| formula | space group | system | method | density of states within about 0.4 eV of the Fermi level [states/eV per atom] |
|---|---|---|---|---|
| trigonal Sn$_2$Si$_9$C | P3m1 | Si-site Co (CoSi) (site 6 of 9), 1 out of 27 | LDA | 0.206 |
| monoclinic BaPtGa$_3$ | C2/c | Ga-site Li (LiGa) (5-fold site), 1 out of 18 | r2SCAN | 0.432 |
| orthorhombic Ta$_3$NbV$_6$Si$_6$ | Amm2 | Ta-site Sn ($\mathrm{Sn_{Ta}}$) (next to 5 Si, 2 Ta and 8 V), 1 out of 6 | r2SCAN | 0.692 |
| B2 YbIn | - | - | HSE03 | 0.432 |